Al₄NAs₃ (I-42m); rev-vdW-DF2; electron effective mass: 0.15 mₑ
NaPb (P4/mmm); r2SCAN meta-GGA; calculated Eg: 0.00 eV
MoSSe (Cm), free-standing 2D crystal, 1 ML; rev-vdW-DF2 (remark: doubtful); electron affinity: 4.03 eV
BiSbSTe2 (R3m), Br substituting for S, 1 in 7; PBE+D3(BJ); a-axis length: 4.255 Å; lattice constant c: 28.59 Å; avg. dopant–NN distance (6 neighbors): 3.134 Å; per-atom volume change ΔV/V0: 1.465 %
Sn₄RuMg (I4/mcm); rVV10; electronic DOS in a window of about ±0.4 eV centered on the Fermi energy: 0.239 states/eV per atom
TiSiC2 (R3m), Sb substituting for Si, 1 in 7; DFT-LDA (remark: doubtful); cell spin magnetic moment: 0.000 Bohr magnetons; highest spin moment of any atom: 0.000 Bohr magnetons
CdHgSSe (Pmm2), neutral S vacancy, 32-atom cell, from the pure elements; r2SCAN meta-GGA (remark: doubtful: it includes the strain energy of another functional's geometry); formation energy: 1.86 eV
Ruddlesden–Popper CdCs₂Cl₄ (I4/mmm), (100) face, 5.4 Å slab; DFT (PBE); calculated min. direct gap: 3.852 eV
WAlCN (P3m1), neutral V_C, 36-atom host supercell; DFT (PBE); electronic DOS in a window of about ±0.4 eV centered on the Fermi energy: 0.322 states/eV per atom
Ga2SeS (P3m1); DFT-LDA; calculated widest gap in the density of states around EF: 0.897 eV; calculated energy gap between occupied and unoccupied states: 0.897 eV
ordered In₀.₅Ga₀.₅Sb (P3m1), (11-20) face, 8.9 Å slab; HSE06 hybrid DFT; ionization potential (IP): 5.11 eV
Na₃PSe₄ (P-42₁c), (100) face, 18.4 Å slab; DFT (PBE); average nearest-neighbor distance ⟨dNN⟩: 2.517 Å; distance between the top and bottom atomic planes of the slab: 17.66 Å; min. internuclear distance: 2.215 Å
GaAlP2 (P3m1); PET-MAD-S 1.6 (machine-learned potential); volume: 20.4 A^3/atom
YKF₄, (11-20)-oriented slab, approximately 8 Å thick, indexed in the unit cell of the ordered structure; DFT (PBE); calculated Eg: 6.40 eV
TiSe (Pnma), (001) face, 12.5 Å slab; DFT (PBE) (remark: doubtful: this method may have relaxed the cell to another structure than the given one); surface formation energy: 1.08 J/m²
CuPtHf₂, (110)-oriented slab, approximately 9 Å thick, with Mn on the outermost Cu sites; DFT (PBEsol); electronic DOS in a window of about ±0.2 eV centered on the Fermi energy: 0.820 states/eV per atom
In2PSb (P3m1), neutral P-on-In antisite (next to 1 P and 3 Sb), 36-atom cell, from the pure elements; DFT (PBE); formation energy: 1.42 eV
2H-MoS₂ (P6₃/mmc), neutral V_S, +2% biaxial strain in the (0001) plane, 24-atom supercell; PW91; calculated energy gap between occupied and unoccupied states: 0.036 eV
VAgK₂S₄ (Fddd); r2SCAN meta-GGA; harmonic average of the effective mass of holes over crystal directions: 1.225 mₑ
AgAl6 (C2/m); DFT (PBEsol); a-axis length: 8.763 Å; lattice parameter b: 4.054 Å; lattice constant c: 6.499 Å
SrAg4Sb2 (R-3m), (10-10) surface, 6.8 Å film; r2SCAN meta-GGA (remark: doubtful); electronic DOS in a window of about ±0.2 eV centered on the Fermi energy: 0.457 states/eV per atom
Mn2Fe2Co10NiPd (I4/mmm); LDA (VWN); calculated Eg: 0.00 eV
Ga₄PAs₂Sb (Cm), (010) face, 8.2 Å slab; DFT (PBE); surface formation energy: 0.51 J/m²
Ni₂ScSi₂ (I4/mmm), Co_Ni, dopant: Co, 10%; PW91; electronic DOS in a window of about ±0.4 eV centered on the Fermi energy: 0.660 states/eV per atom; spin polarisation near the Fermi level: -2.36 %; cell spin magnetic moment: 0.973 Bohr magnetons; highest spin moment of any atom: 0.387 Bohr magnetons
ordered Sn₀.₁Ge₀.₉ (R3m), neutral V_Ge (site 7 of 9), 30-atom host supercell; DFT (PBE); electronic DOS in a window of about ±0.4 eV centered on the Fermi energy: 0.233 states/eV per atom
Sb, (11-20)-oriented slab, approximately 11 Å thick, with As on the outermost Sb sites; HSEsol (remark: doubtful: the step to a band edge, which was taken from another method's bands, may not hold here); ionization potential (IP): 5.01 eV
graphite (C) (P6₃/mmc), Si_C (site 1 of 2), 1/36 substitution; rVV10; a-axis length: 2.495 Å; lattice constant c: 6.781 Å; avg. dopant–NN distance (3 neighbors): 1.734 Å; per-atom volume change ΔV/V0: 2.666 %
AuAg3, (0001) film, about 7 Å thick, with In for the outermost Ag; DFT (PBEsol) (remark: doubtful); electronic DOS in a window of about ±0.2 eV centered on the Fermi energy: 0.412 states/eV per atom
Cu₂SrN₂ (P2/m); MACE-MPA-0 (machine-learned potential); arithmetic mean of the Voigt and Reuss shear moduli: 39.47 GPa; Young's modulus E in the Hill approximation: 101.2 GPa
W₂AlLiO₈ (P2); PET-OMat-S (machine-learned potential); volume: 10.7 A^3/atom
BiTlCl₄ (Cmmm), (010) face, 10.1 Å slab; DFT-LDA (remark: doubtful: it includes the strain energy of another functional's geometry); surface formation energy: 0.10 J/m²
PbCdSSe (R3m), (11-20) face, 6.1 Å slab; DFT (PBEsol); surface formation energy: 0.37 J/m²